DFT results

Mn2IrAl (space group F-43m) / PBEsol+DMFT / calculated band gap 0.0 eV
Mg8RhAu3 (space group C2/m) / GGA-PBEsol / calculated band gap 0.0 eV
Hf5SnSb2 (space group I4/mcm), (101) surface, 7.5 Å film / HSE06 hybrid DFT / calculated band gap 0.0 eV
Mg8ScPt6 (space group R-3), (10-11) surface, 12.3 Å film / HSE06 hybrid DFT / calculated band gap 0.0 eV
tetragonal Nb5Ru (space group P4/mmm, tetragonal), (110) surface plane, 4.5 Å thick film / HISS / calculated band gap 0.0 eV
ScZr2Fe, (001) thin film, approximately 8 Å thick, indexed in the ordered unit cell, with Co on the outermost Fe sites / HSE06 hybrid DFT / calculated band gap 0.0 eV
orthorhombic Pb4S3Se (space group Pmmn, orthorhombic), (100) surface plane, 10.5 Å thick film / HSE06 hybrid DFT / calculated band gap 0.4 eV
La2PtN2 (space group I4/mmm) / HSE12+SOC / calculated band gap 0.2 eV
tetragonal Pb3SnSe4 (space group I4/mmm, tetragonal), (100) surface plane, 15.2 Å thick film / HSE06 hybrid DFT / calculated band gap 0.7 eV
tetragonal Be2Zn3SSe4 (space group I-4m2, tetragonal) / HSE06 hybrid DFT / calculated band gap 3.0 eV
trigonal Cd2HgZn3Te6 (space group P31m, trigonal) / B1WC / calculated band gap 1.5 eV
tetragonal NiNbO4 (space group I41md, tetragonal) / r2SCAN meta-GGA / calculated band gap 0.9 eV
monoclinic ZrBrCl (space group P21/m, monoclinic), nanosheet, N = 2 layers / HSE06+D3 / calculated band gap 1.0 eV
monoclinic Au3Ag4 (space group C2/m, monoclinic), (001) surface plane, 12.5 Å thick film / HISS / calculated band gap 0.0 eV
orthorhombic LaCo2Zn5 (space group Immm, orthorhombic), (010) surface plane, 3.6 Å thick film / BEEF-vdW / calculated band gap 0.0 eV
HfZrBiSb, (11-20) thin film, around 10 angstroms thick, outermost bismuth swapped out for tin / GGA-PBEsol / calculated band gap 0.0 eV
Mn2Rh3Ge, (010) thin film, approximately 13 Å thick, indexed in the ordered unit cell, with Cr on the outermost Mn sites / HSEsol / calculated band gap 0.0 eV
hexagonal Al3PAs2 (space group P63mc, hexagonal), (10-10) surface plane, 10.3 Å thick film / HSE06 hybrid DFT / calculated band gap 2.2 eV
tetragonal Hf3ZrPd2 (space group P4mm, tetragonal) / HSE06 hybrid DFT / calculated band gap 0.0 eV
monoclinic Ti2Sn3Se10 (space group C2/m, monoclinic), nanosheet, 1L nanosheet / r²SCAN+D3(BJ) / calculated band gap 0.2 eV
trigonal CaMg2PBi (space group P3m1, trigonal), (11-20) surface plane, 6.7 Å thick film / HISS / calculated band gap 1.4 eV
tetragonal BaRhGe3 (space group I4mm, tetragonal), (100) surface plane, 6.8 Å thick film / HSE06 hybrid DFT / calculated band gap 0.0 eV
tetragonal TaAu2Cu (space group P4/mmm, tetragonal), (110) surface plane, 6.2 Å thick film / BLYP / calculated band gap 0.0 eV
tetragonal PdPtGe (space group I-4m2, tetragonal), (100) surface plane, 9.9 Å thick film / GGA-PBEsol / calculated band gap 0.0 eV
uranyl difluoride, nanosheet / HISS / calculated band gap 6.7 eV
corundum-type titanium sesquioxide / HSE06 hybrid DFT (remark: doubtful) / calculated band gap 0.4 eV; vs measured: band gap 0.1 eV (α, approximate value)
tetragonal Cu2CrSe4 (space group I-42m, tetragonal) / HLE17 (remark: doubtful: the gap is so narrow that the bands may be crossed or inverted) / calculated band gap 0.1 eV
Ti5WGe2Si2 (space group Cmmm), (100) surface, 5.3 Å film / HSEsol / calculated band gap 0.0 eV
tetragonal KNaH2 (space group P4/mmm, tetragonal) / GW (G₀W₀@PBE) / calculated band gap 4.7 eV
monoclinic barium diselenite (space group C2/c, monoclinic), nanosheet, N = 2 layers / DFT-LDA / calculated band gap 3.3 eV
tetragonal Rb2K2OBr2 (space group I4/mmm, tetragonal), (100) surface plane, 10.3 Å thick film / HSE06 hybrid DFT / calculated band gap 2.0 eV
monoclinic Rh7In3 (space group C2/m, monoclinic), (110) surface plane, 7.7 Å thick film / r2SCAN meta-GGA / calculated band gap 0.0 eV